Calculated properties

rev-vdW-DF2 run on orthorhombic silicon diarsenide finished: magnetic moment = 0.00 μB per atom
DFT-r2SCAN run on HfMn3Pd12 (P4/mmm) (remark: the magnetic order is undecided) finished: magnetic moment = 0.00 μB per atom
DFT-r2SCAN run on rock-salt thorium monoselenide finished: magnetic moment = 0.00 μB per atom
DFT-HSE06 run on HgCd3S4 (Pmn21) finished: magnetic moment = 0.00 μB per atom
DFT-r2SCAN run on Li2SnS3 (#9) finished: magnetic moment = 0.00 μB per atom
r2SCAN+rVV10 run on orthorhombic distrontium germanide finished: magnetic moment = 0.00 μB per atom
DFT-r2SCAN run on MnNi4 (#87) finished: magnetic moment = 1.30 μB per atom; vs lab value: Ni0.8Mn0.2 (alloy): saturation moment per atom 0.43 μB (96 K, at elevated temperature, not extrapolated to 0 K, magnetization)
r2SCAN+U run on Cs4V2O7 (#12) finished: magnetic moment = 0.00 μB per atom
DFT-r2SCAN run on LiHf2N3 (Cmcm) finished: magnetic moment = 0.00 μB per atom
DFT-HSE06 run on Rb2SiAs2 (#72) finished: magnetic moment = 0.00 μB per atom
r2SCAN+D4 run on Zr2AsTe2 (#166) finished: magnetic moment = 0.00 μB per atom
DFT-HSE06 run on Lu2O3 (Ia-3) finished: magnetic moment = 0.00 μB per atom
DFT-r2SCAN run on CsCl-type HfRh finished: magnetic moment = 0.00 μB per atom
DFT-r2SCAN run on LaCu6Ag6 (#71) finished: magnetic moment = 0.00 μB per atom
DFT-r2SCAN run on AgZn2F5 (#63) finished: magnetic moment = 0.00 μB per atom
r2SCAN+U run on MnIn2F6 (#2) finished: magnetic moment = 0.00 μB per atom
DFT-r2SCAN run on CaRhO4 (#60) finished: magnetic moment = 0.50 μB per atom
HSEsol run on MgZn2S3 (#36) finished: magnetic moment = 0.00 μB per atom
DFT-r2SCAN run on CaAg2S2 (#164) finished: magnetic moment = 0.00 μB per atom
DFT-r2SCAN run on TaRh2 (#62) finished: magnetic moment = 0.00 μB per atom
DFT-r2SCAN run on Ca3AuN (#221) finished: magnetic moment = 0.00 μB per atom
r2SCAN+rVV10 run on BaZr4Te8 (#166) finished: magnetic moment = 0.00 μB per atom
DFT-r2SCAN run on Ce3CoC4 (#71) finished: magnetic moment = 0.00 μB per atom
r2SCAN+rVV10 run on CuIn3P2S2 (#115) finished: magnetic moment = 0.00 μB per atom